Simulation summary

rhombohedral SrCa2Pd8Pt (R-3m) was studied in r2SCAN, where its stiffness coefficient c11 equals 179 GPa, its stiffness coefficient c12 equals 89.1 GPa, its stiffness coefficient c13 equals 81.5 GPa, its stiffness coefficient c33 equals 204 GPa, its stiffness coefficient c44 equals 39.5 GPa and its stiffness coefficient c14 equals 9.1 GPa. tetragonal LuBi2O4Cl (P4/mmm) was studied in r2SCAN, where its electron effective mass equals 0.29 mₑ.